DFT results

When AuCuIn4 (P4/mmm) is calculated with optB88-vdW, the DOS near E_F (about ±0.4 eV) is 0.354 states/eV per atom.
We ran HSE06 on neutral interstitial Mg (Mg_i) in MgZn3SeTe3 (Pmm2) (32-atom host supercell) and found that its largest host-atom relaxation distance is 2.659 Å.
We ran HSEsol on a Pb-for-In substitution (Pb_In) in InGa2 (Fd-3m) (substitution level 1/8) (remark: doubtful) and found that its DOS near E_F (about ±0.4 eV) is 0.433 states/eV per atom.
We ran HSE06 on a neutral Pd-on-Zr antisite in HfZr2Pd (P4/mmm) (32-atom cell) and found that its DOS near E_F (about ±0.4 eV) is 0.736 states/eV per atom.
When Al substituting for In (4-fold site) in Ba2In2O5 (Ima2) (1 in 8) is calculated with vdW-DF2 (remark: doubtful: it includes the strain energy of another functional's geometry), the substitutional energy is -4.4 eV.
When neutral interstitial Zn (Zn_i) in LaZnHfAs3 (P21/m) (24-site supercell, all Δμ = 0 relative to the elemental phases) is calculated with AM05 (remark: doubtful: it includes the strain energy of another functional's geometry), the energy of formation is 0.5 eV.
We ran HISS on an Al-for-Zn substitution (Al_Zn) in Sc4AgZn (P4/mmm) (substitution level 1/4) and found that its DOS near E_F (about ±0.4 eV) is 0.893 states/eV per atom.
We ran PBEsol on NbMo6 (R-3) and found that its DOS near E_F (about ±0.2 eV) is 0.534 states/eV per atom, its modulus of rigidity (Hill average) is 118.9 GPa, its Hill-averaged Young's modulus is 310.5 GPa, its c11 is 415.9 GPa, its c12 is 179.1 GPa and its c13 is 200.8 GPa.
When MnRh2Sb (I4/mmm) is calculated with PBEsol (remark: without LO-TO splitting), the ω_max(Γ) is 214 cm⁻¹.
We ran r²SCAN on neutral H in an interstitial position (H_i) in Sr3PdGa3 (P-1) (28-atom host supercell) and found that its largest host-atom relaxation distance is 0.267 Å.
We ran PBEsol on Ru substituting for Pt (11-fold site) in Pt2Ge (P31m) (1 in 18) and found that its cell parameter a is 6.734 Å, its unit cell dimension c is 3.498 Å, its avg. dopant–NN distance (11 neighbors) is 2.745 Å and its volumetric strain based on volume per atom is 0.043 %.
We ran HISS on a Mn2FeGe(110) slab (F-43m) (8.0 Å thick) and found that its DOS near E_F (about ±0.2 eV) is 0.196 states/eV per atom, its spin polarisation near the Fermi level is 55.73 % and its maximum local spin moment is 3.996 μB.